First-principles data

interstitial H at the Σ5 (310)[001] symmetric tilt grain boundary in bcc Mo (one H atom per 0.31 nm² of boundary, pulled along its normal at 0 K with the lateral lattice held, 52-site bicrystal 5.2 Å across at its narrowest with boundaries 13 Å apart, strain counted from the clean bicrystal's length, tension positive) was studied in PBEsol (remark: not fully relaxed), where its σ_nn(ε = 13.5%) equals 15.9 GPa and its σ_nn(ε = 15%) equals 18.4 GPa.